Calculations on the (Al_Ga + Fᵢ) complex in InGaZnO₄ (indium gallium zinc oxide) in P2/m, #10 (cation-ordered structure, total magnetic moment 1 μB for q = 0 and 0 μB for q = -1) with DD-r2SCAN + one-dimensional multiphonon theory with HSE06 coupling (remark: the carrier changes its orbital on the way; depends on where the coupling is taken; such values missed their lab check badly, and real capture can be far faster) yield a direct multiphonon capture cross-section at 300 K (electron capture at charge 0) of 1.9e-18 cm².
Calculations on an Auᵢ center in ceria (ceric oxide) with DD-RSH-CAM (remark: a lower state may be missing; spin-orbit coupling matters here, and is left out; less sure for a partly filled d or f shell; r2SCAN misplaces the host's 4f levels; an unsure finite-size correction; this method missed its lab check) yield a transition level above valence band (+5/+3) of 0.87 eV and a transition level below conduction band (+5/+3) of 4.26 eV.
With r²SCAN, we obtain for an O atom (bonded to 4 In; 2.76 Å from the defect) at an O vacancy holding one H (charge -1; as H on metal; the missing O was bonded to 3 In; nearest metals In at 1.8 Å, In at 2.0 Å, In at 3.0 Å, In at 3.5 Å and Zn at 3.5 Å) in amorphous In-Zn oxide (In:Zn = 2:1) (remark: not checked against measurements; a learned potential made the glass; it may ionize in a larger cell; metals trap two of the electrons, and in HSE06 such forms are almost never as stable as charge +1; includes a lasting rearrangement of the glass; without the cell's charged background, about 0.2 eV higher per unit of positive charge; with the core hole its sign may differ) an initial-state O 1s binding-energy shift (relative to its element's mean in the defect-free film) of 0.03 eV and an initial-state O 1s binding-energy shift (relative to the same atom without the defect) of 0.25 eV.
Calculations on a Ga atom (bonded to 5 O at 1.82 to 2.19 Å) in a-In-Ga-O (cation ratio In:Ga = 2:1) (pristine, quenched model 3) with LAK on r2SCAN geometries (remark: such values missed their lab check; a learned potential made the glass) yield a quadrupole coupling C_Q of ⁷¹Ga of -26.9 MHz.
With PBEsol + transition-state theory with r2SCAN vibrations, we obtain for a single Si vacancy on WSi₂(103) (C11b structure, Si/W termination) (ideal truncation of the bulk crystal) (remark: the same calculation in r2SCAN missed its lab check on pure metals' adatoms; this ideal face wouldn't be stable in equilibrium) a log10 of the defect's own diffusion coefficient in cm²/s at 300 °C (along [010]) of -10.3.
Calculations on Nb_Ti in a-Ru₅₀Ti₅₀ (mean value over the sites sampled) with r²SCAN (remark: a learned potential made the glass) yield a Bader charge of Nb of 0.94 e, a Bader volume of Nb of 14.0 Å³, a magnetic moment of Nb of 0 μB and a distance from Nb to its nearest atom of 2.52 Å.
Calculations on Hf on Si's site near the interface of SiO2 on Si0.75Ge0.25(001) strained to Si (1.4 Å from interface 1 in a-SiO₂, coordinated by 4 O) with TASK (remark: one site in one model; shallow levels aren't counted) yield a stable charge across the gap of Si0.75Ge0.25 of 0.00 e.
Calculations on Be on Ga's site next to Ca on Ga's site in wurtzite GaN in P63mc (charge -1, spin 1/2, about C1 symmetry, nucleus: Be with 4 N at 1.79 to 1.81 Å, part of the defect, 1.8 Å from the atom with the most spin) with HSE06 yield a net p spin on the atom (in its PAW sphere) of -0.007 electrons.